Q: What does r2SCAN+U give for KLiPu2O4 (space group Cmcm)?
A: The average partial charge on potassium by Bader partitioning is 0.83 e, the average partial charge on lithium by Bader partitioning is 0.88 e, the average partial charge on plutonium by Bader partitioning is 1.99 e and the average partial charge on oxygen by Bader partitioning is -1.42 e.

Q: What does r²SCAN give for silicon diphosphate (space group P21/c)?
A: The average Bader volume per Si atom is 2.5 Å³, the average Bader volume per P atom is 2.5 Å³ and the average Bader volume per O atom is 12.4 Å³.

Q: What does r2SCAN+U give for Ca2MnRhO6 (space group C2/m)?
A: The net magnetization is 0.40 μB/atom.

Task: estimate the r2SCAN+U result for Ba3U2VO9 (space group P-3m1).
Answer: shortest U–O bond length 2.11 Å, shortest V–O bond length 2.13 Å and shortest Ba–O bond length 2.94 Å

Task: estimate the r²SCAN result for TiCo4Ga5 (space group P4/mmm).
Answer: average Bader volume per Ti atom 11.9 Å³, average Bader volume per Co atom 12.0 Å³ and average Bader volume per Ga atom 12.8 Å³

Q: What does r²SCAN give for Mg2NbPd3 (space group P4/mmm)?
A: The bulk resistivity times mean free path along the axis where the product is largest is 13.0 ×10⁻¹⁶ Ω m².

Q: What does r²SCAN give for ScMg6Zn6 (space group Immm)?
A: The real dielectric function ε1(633 nm) is -21 and the imaginary dielectric function ε2(633 nm) is 32.

Q: What does r²SCAN give for YNiGa2Al4 (space group P4/mmm)?
A: The interband contribution to ε2 at 3 eV is 21 and the interband contribution to ε2 at 5 eV is 8.9.